1. SnGe11 [P1], Sb substituting for Ge (site 9 of 11), 1 in 33: SCAN (remark: doubtful: it includes the strain energy of another functional's geometry) substitutional energy 0.76 eV
2. BaLa2O2 [I4/mmm], (100) surface, 8.3 Å film: DFT-PBEsol electronic density of states near the Fermi level (within about 0.2 eV) 0.988 states/eV per atom
3. CdPb3Sn3Te7 [P1], neutral vacant Pb site (site 2 of 3), supercell of 28 atoms: DFT-HSE06 computed widest band gap in the vicinity of the Fermi level 0.598 eV, computed HOMO-LUMO gap 0.000 eV
4. CeO [Fm-3m], (001) surface, 9.8 Å film: HSE03 (remark: doubtful: it includes the strain energy of another functional's geometry) specific surface energy 1.11 J/m2
5. MgO4Ru [P2/c]: HSE03 electronic density of states near the Fermi level (within about 0.4 eV) 0.408 states/eV per atom
6. Ba3Fe2O9Ru [P-3m1], neutral vacant O site (next to 1 Fe and 1 Ru), supercell of 30 atoms: r2SCAN+rVV10 electronic density of states near the Fermi level (within about 0.4 eV) 0.228 states/eV per atom, spin polarization near the Fermi level -20.67 %, net μ_spin per cell 23.96 μB, maximum spin magnetic moment on a single atom 3.825 μB
7. CaMoSiO5 [C2/c], neutral O vacancy (site 2 of 3), 32-atom cell: DFT-PBEsol (remark: doubtful: the moment doesn't fit the electron count, so bands are partly filled on this k-mesh) computed widest band gap in the vicinity of the Fermi level 0.767 eV, computed HOMO-LUMO gap 0.000 eV
8. CoIr7 [Fm-3m], Ni incorporated on the Co sublattice, 1 of 4 replaced: MACE-MPA-0 (machine-learned potential) substitutional energy 0.08 eV